According to DFT (r2SCAN), InF2 in C2/c, No. 15 has a mean electron effective mass of 0.54 m_e. At the DFT (r2SCAN) level, Ba2YbReO6 in Fm-3m, No. 225 shows a plasma frequency of 1.54 eV, a rms Fermi velocity of 1.59 ×10⁵ m/s and a resistivity times mean free path of 38.4 ×10⁻¹⁶ Ω m². According to DFT (r2SCAN), TiMnB in P-62m has a mean Bader charge (Ti) of 1.43 e, a mean Bader charge (Mn) of 0.03 e and a mean Bader charge (B) of -1.46 e. According to DFT (r2SCAN), KOH in Cmc21, No. 36 has a formation energy of -1.4 eV/atom. As measured, KOH (P21/m) has a formation enthalpy of -425 kJ/mol (298 K). According to DFT (r2SCAN), HoMg2Cu9 in P63/mmc, No. 194 has an electrons per atom (filled shells, Ho 5d) of 2.5, a band centre from the Fermi level (filled shells, Ho 5d) of -2.87 eV, an electrons per atom (filled shells, Cu 3d) of 9.8 and a band centre from the Fermi level (filled shells, Cu 3d) of -3.22 eV. At the DFT (r2SCAN) level, SrIrZn2 in R3m, No. 160 shows a width of hyperbolic range of 0.00 eV and a mean interband ε2 from 800 to 2500 nm of 28. At the DFT (r2SCAN) level, CuAu5Bi4 in I4, No. 79 shows a mean Bader basin volume (Cu) of 12.7 Å³, a mean Bader basin volume (Au) of 22.7 Å³ and a mean Bader basin volume (Bi) of 25.1 Å³. According to r²SCAN+U, ZnInMoF6 in P312 has a Curie Weiss temperature of -1.2 K.